Calculated properties

cyclo[CH2CH2CH2CH2CH2CH] adsorbed on Mo(111) by rev-vdW-DF2 -> shortest C–Mo bond length between adsorbate and surface 2.27 Å, shortest H–Mo bond length between adsorbate and surface 2.14 Å, d_C–H of the adsorbed species 1.14 Å, max. C-C bond length (adsorbate) 1.54 Å